rubidium sodium manganese hydride (RbNa2MnH6) (P2_1/c) by r2SCAN → me* 1.80 m_e
RbPbTbCl6 (P-31c) by r2SCAN+rVV10 → me* 3.10 m_e
Cs2NpB2O7 (C2/c) by r2SCAN → me* 15.00 m_e
YBiOS2 (P4/nmm) by r2SCAN+rVV10 → me* 0.20 m_e